{"formula": "Cd5S3Se2", "sg": "R3m", "case": "at 2 GPa", "xc": "DFT (PBEsol)", "lattice constant a [Å]": 4.149, "lattice constant c [Å]": 50.92, "density [g/cm³]": 5.356, "mean distance to the nearest neighbour [Å]": 2.520, "shortest distance from Cd to its first shell of neighbours [Å]": 2.496, "longest distance from Cd to its first shell of neighbours [Å]": 2.607}
{"formula": "Y6ScInN8", "sg": "P2/m", "case": "ε_biax = -0.5% in the (001) plane", "xc": "DFT (PBE)", "lattice constant a [Å]": 5.917, "lattice constant b [Å]": 3.407, "lattice constant c [Å]": 11.29, "density [g/cm³]": 5.962, "mean distance to the nearest neighbour [Å]": 2.390, "shortest distance from N to its first shell of neighbours [Å]": 2.333}
{"formula": "Pd5AuSn2", "sg": "Amm2", "case": "under 4 GPa pressure", "xc": "DFT (PBEsol)", "lattice constant a [Å]": 4.597, "lattice constant b [Å]": 5.680, "lattice constant c [Å]": 9.633, "density [g/cm³]": 12.76, "mean distance to the nearest neighbour [Å]": 2.765, "shortest distance from Au to its first shell of neighbours [Å]": 2.758}
{"formula": "CuSn2ZnO4", "sg": "P4mm", "case": "under 2 GPa pressure", "xc": "r²SCAN+D3(BJ)", "lattice constant a [Å]": 3.792, "lattice constant c [Å]": 7.567, "density [g/cm³]": 6.569, "mean distance to the nearest neighbour [Å]": 2.029}